Calculated properties

| Crystal | Symmetry | System | Method | Remark | Ionization potential [eV] | observed |
|---|---|---|---|---|---|---|
| chalcopyrite Ga<sub>0.5</sub>Al<sub>0.5</sub>As(110) surface | #122 | 14.0 Å film | DFT (PBEsol) | - | 5.13 | - |
| CoTeBr | #12 | sheet, 5 layers | DFT (r2SCAN) | - | 5.34 | - |
| KBiSTe(11-20) surface | #160 | 6.4 Å film | SG4 | - | 4.21 | - |
| TlPbBr<sub>3</sub>(110) surface | #63 | 12.4 Å film | DFT (r2SCAN) | - | 6.48 | - |
| PbCd3Se2Te2 | Amm2 | (010) surface, 15.1 Å film | MS-PBEl | - | 5.12 | - |
| indium phosphide(001) surface | #136 | 10.4 Å film | WC | - | 5.03 | InP (F-43m): ionisation energy 5.75 eV |
| tritin tetroxide(100) surface | #55 | 14.6 Å film | vdW-DF-C09 | - | 5.37 | - |
| Ca<sub>4</sub>FeO<sub>5</sub>(100) surface | #87 | 3.7 Å film | hybrid DFT (HSE06) | - | 3.97 | - |
| NaCuZrTe<sub>3</sub>(100) surface | #62 | 22.1 Å film | r²SCAN+D3(BJ) | - | 3.59 | - |
| thallium astatide(001) surface | #225 | 10.5 Å film | HLE17 | - | 6.33 | - |
| PbClI | #156 | sheet, 3 layers | HSE12 | doubtful | 7.22 | - |
| MgCuAs(11-20) surface | #156 | 6.2 Å film | DFT (PBEsol) | - | 4.44 | - |
| M-type yttrium tantalate(110) surface | - | 4.7 Å film | DFT (r2SCAN) | - | 6.52 | - |
| SrAgBiSe<sub>3</sub>(010) surface | #11 | 10.4 Å film | DFT (LDA) | - | 5.61 | - |
| Hg<sub>3</sub>STe<sub>2</sub>(100) surface | #44 | 11.2 Å film | DFT (r2SCAN) | - | 5.27 | - |
| ceria | - | (111) film, about 9 Å thick, with Se for the outermost O | DFT (PBEsol) | - | 6.71 | - |
| tribarium tungstate(010) surface | #12 | 6.1 Å film | hybrid DFT (HSE06) | - | 5.10 | - |
| Ag3Te | I4/mmm | (100) surface, 4.3 Å film | hybrid DFT (HSE06) | - | 4.31 | - |
| PbAl<sub>2</sub>ZrO<sub>6</sub>(10-10) surface | #164 | 9.0 Å film | r²SCAN+rVV10 | - | 5.19 | - |
| ordered CdSe<sub>0.8</sub>Te<sub>0.2</sub>(100) surface | #82 | 4.9 Å film | DFT (r2SCAN) | - | 5.84 | - |
| K<sub>2</sub>CdGeSe<sub>4</sub> | - | (100) film, about 8 Å thick (on the ordered crystal's own axes), with Te for the outermost Se | DFT (PBEsol) | - | 5.20 | - |
| Cs<sub>2</sub>NiCl<sub>5</sub>(100) surface | #107 | 14.4 Å film | hybrid DFT (HSE06) | - | 7.43 | - |
| CaGe<sub>2</sub>As<sub>2</sub> | #166 | sheet, 1 layer | r²SCAN+rVV10 | - | 4.72 | - |
| Nb<sub>4</sub>SnSe<sub>8</sub>(001) surface | #216 | 10.5 Å film | hybrid DFT (HSE06) | - | 5.14 | - |
| stishovite (silica) | - | (100)-oriented surface, 4.2 Å film | revTPSS | - | 8.92 | SiO2 (amorphous): ionisation energy 9.4 eV |
| InAlBSb<sub>3</sub>(010) surface | #8 | 8.3 Å film | DFT (PBEsol) | - | 4.66 | - |
| scheelite-type scandium vanadate(001) surface | - | 5.3 Å film | hybrid DFT (HSE06) | - | 8.98 | - |
| alumina(001) surface | #14 | 7.5 Å film | TASK | - | 6.90 | - |
| MgAgP | F-43m | (110) surface, 8.6 Å film | TASK | - | 3.88 | - |
| NaLiZnTe<sub>2</sub>(11-20) surface | #156 | 13.3 Å film | DFT (r2SCAN) | - | 5.07 | - |
| SbSeCl | #186 | sheet, 3 layers | rVV10 | doubtful | 6.91 | - |
| MnPt<sub>2</sub>Se<sub>6</sub> | - | sheet | hybrid DFT (HSE06) | - | 5.80 | - |